Computed values

Crystal	System	Method	Remark	Result
H₂S on β-Si₃N₄(0001) with 6.0 F and 6.0 NH per nm²	undissociated, 0.67 molecules/nm²	r2SCAN+rVV10	-	net Bader charge of the adsorbate 0.04 e; VL shift upon adsorption -0.13 eV
Ga dangling bond (backed by three N) with added H near the interface of SiO2 on the polar faces of GaN	Ga-face GaN(0001)/SiO₂, interface no. 1, 0.7 Å on the GaN side	HISS	one site in one model; shallow levels aren't counted; a lower structure may be missing; the passivant doesn't stay bonded at the defect; the defect moves or rebonds away from this site; its depth differs with its charge	most stable defect charge state with the Fermi energy at the valence-band maximum of GaN 2 e; charge state with the lowest formation energy for E_F at the CBM of GaN 0.00 e
C₆H₆(ads) on RuSi(110) (CsCl structure type), mixed Ru–Si termination	in-plane cell area 0.97 nm²	optB88-vdW//rev-vdW-DF2	not checked against measurements; at best metastable in rev-vdW-DF2; a forced packing, past saturation	mean energy of adsorption per adsorbed species at 3.1 nm⁻² (more negative = stronger binding, zero = unbound) 0.18 eV; mean energy of adsorption per adsorbed species at 4.1 nm⁻² (more negative = stronger binding, zero = unbound) 1.04 eV
zinc–bromine neutral-atom pair in isolation	lowest state found, referenced to the free atoms	scalar-relativistic r2SCAN	not checked against measurements	pair interaction energy at an interatomic distance of 2 Å -1.477 eV; pair interaction energy at an interatomic distance of 2.2 Å -2.017 eV
underdense amorphous InGaZnO₄ of density 4.75 g/cm³	O atom (bonded to 2 In and 1 Ga; 3.62 Å from the defect) at interstitial H (charge -1; as a hydroxyl; nearest metals Zn at 2.4 Å, In at 2.7 Å, In at 2.8 Å, Zn at 2.9 Å and In at 2.9 Å)	r²SCAN	such values missed their lab check; a learned potential made the glass; metals trap two of the electrons, and in HSE06 such forms are almost never as stable as charge +1; includes a lasting rearrangement of the glass	electric quadrupole coupling constant C_Q of the O-17 nucleus 4.76 MHz; quadrupolar asymmetry 0.58
fully dehydroxylated, siloxane-bridged α-quartz SiO₂(0001) following uptake of 2.8 HF/nm² on the clean surface	surface area of 1.44 nm² per cell	HSE06//r2SCAN+rVV10	a rebuilt layer, which a real surface needn't reach	vacuum level shift relative to the unmodified surface, referenced to the electrostatic potential deep in the slab 0.13 eV
(2×1) Si₀.₅Ge₀.₅(100) with one fluorine atom chemisorbed on each atom of the surface dimers	etch step F2(g) → F (on a further Si) + F (on the site's own Si and its neighbour Ge), with the surface's Si-Ge parted (the first reaction of F2 near the Si-Si back bond of (*Ge)(*GeF)(*Si)SiF), at a site with one Si that starts bonded to F at 1.59, Si at 2.35, Ge at 2.39 and Ge at 2.47 Å, 1.22 nm² cell	r2SCAN+rVV10	its k-points omit Γ, so the gap may be too wide; one random arrangement of the alloy	computed E_g of the thin slab before reaction, surface states included 1.41 eV; computed energy gap E_g of the thin slab with its surface states after reaction, before product desorption 1.22 eV
O vacancy with added H near the HfO₂/Si(001) interface	0.3 Å into the amorphous HfO2 from interface 1, the upper (001) face of Si against HfO2	HISS	one site in one model; one charge is only metastable; the passivant doesn't stay bonded at the defect; the defect moves or rebonds away from this site; includes a wider rearrangement of the stack; the same calculation in HSE06 missed its lab check	ε(+3/+2) − E_VBM, Si 1.61 eV
aqueous-phase Si–O bond scission in the SiO₂ cluster model Si(OSiH₃)₂F-OSiH₃ by HF in the presence of H₃PO₄	3 additional explicit water molecules, 1 M preassociated etchant, associative pathway	B3LYP-D4/C-PCM	this method missed its lab check	ΔG(lower → upper point) at T = 25 °C using the barrier-determining pair from ωB97M-V 60.8 kJ mol⁻¹
atomic H adsorbed on bare GaP(110)	coverage 0.80 per nm²	r2SCAN+rVV10	the gap nearly closes, so it's sensitive to the cell and method	shortest H(adsorbate)-P(surface) bond length 1.41 Å
SiO₂/Si(110) interface	O atom (bonded to 1 H at 0.99 Å and 2 Si at 1.74 to 1.88 Å; bonded to the added H; 1.0 Å into the amorphous SiO2 from the interface) at interstitial H (charge +1; 1.3 Å into the amorphous SiO2 from the interface) in a stack	r2SCAN ΔSCF on HSE06 geometries	atoms' shifts narrowly missed their lab check; one small model of the interface	E_B − ⟨E_B⟩ for O 1s (average taken inside the amorphous SiO₂ without the defect) 2.09 eV
the Σ11 (441)/(-2-25)[1-10] asymmetric tilt grain boundary in CsCl-type NiAl	-	r²SCAN	-	distance from the center of the largest interstitial hole to the nearest nucleus 1.96 Å